Simulation summary

Crystal, System, Functional, Remark, Core-level F 1s binding-energy shift (relative to F bonded to C in gaseous CF3COOH) [eV], Initial-state part of the F 1s shift (relative to F bonded to C in gaseous CF3COOH) [eV], Final-state (screening) part of the F 1s shift (relative to F bonded to C in gaseous CF3COOH) [eV]
H-terminated Si(111) (one H per top-layer Si atom), "F atom (in C2H2F3O2; bonded to C; one of 3 alike) of reacted CF3COOH (turned into C2H2F3O2 (with H from the slab, on Si)), surface coverage 0.87 nm⁻²", r2SCAN ΔSCF on r2SCAN+rVV10 geometries, not checked against measurements; other products may be lower, -1.75, -0.44, -1.31